Calculated properties

When MnScInSe3 [Cmcm] is calculated with r²SCAN+rVV10, the formation enthalpy is -1.18 eV per atom.
We ran r²SCAN+rVV10 on vacancy-ordered double perovskite cesium hexabromostannate and found that its root-mean-square displacement of Cs along one axis at 298 K is 0.167 Å, its root-mean-square displacement of Sn along one axis at 298 K is 0.131 Å and its root-mean-square displacement of Br along one axis at 298 K is 0.160 Å.
When TlTaWO₆ [#46] is calculated with r2SCAN, the closest W–O contact distance is 1.76 Å, the closest Ta–O contact distance is 1.93 Å and the closest Tl–O contact distance is 2.77 Å.
When Ba₆TeSe₂S₃ [#12] (T = 600 K) is calculated with r²SCAN+rVV10, the cutoff frequency for 50% of the phonon heat transport in 100 nm grains is 45 1/cm and the cutoff frequency for 90% of the phonon heat transport in 100 nm grains is 88 1/cm.
We ran r²SCAN+rVV10 on CsHoCoSe₃ [#63] and found that its rms vibrational amplitude of Co in the a direction at 298 K is 0.101 Å, its RMS atomic displacement (Co, b axis, 298 K) is 0.125 Å, its root mean square atomic displacement (Co, ∥ c, 298 K) is 0.103 Å, its rms vibrational amplitude of Se in the a direction at 298 K is 0.100 Å, its RMS atomic displacement (Se, b axis, 298 K) is 0.113 Å and its root mean square atomic displacement (Se, ∥ c, 298 K) is 0.104 Å.
We ran r2SCAN on TiGeO₄ [#65] and found that its largest phonon frequency in the Brillouin zone is 844 1/cm, its DOS-weighted average phonon frequency ωav is 417 1/cm, its equivalent Debye temperature for the first phonon frequency moment is 801 K, its maximum phonon gap width Δω_max is 0 1/cm, its vibrational energy at 0 K is 77.6 meV atom⁻¹ and its specific heat capacity at constant volume cV (T = 298 K) is 0.577 J/(g K).
When EuPdTl2 [Cmcm] is calculated with PBEsol, the ωp for majority-spin electrons is 2.5 eV, the majority-spin electronic density of states N_↑(EF) is 0.43 per eV per atom, the e–ph coupling parameter λ_maj of majority-spin electrons is 0.28, the transport e-ph coupling strength of majority-spin electrons is 0.31, the minority-spin plasma energy is 3.2 eV and the minority-spin density of states at the Fermi level is 0.22 per eV per atom.
We ran HSE06 + spin-orbit coupling on n-type carriers in BaAg₂Se₂ [#164] and found that its Seebeck coefficient α for a doping density of 1e+18/cm³ at 600 K is -354 uV/K, its Seebeck coefficient α for a doping density of 1e+19/cm³ at 600 K is -171 uV/K and its Seebeck coefficient α for a doping density of 1e+20/cm³ at 600 K is -54 uV/K.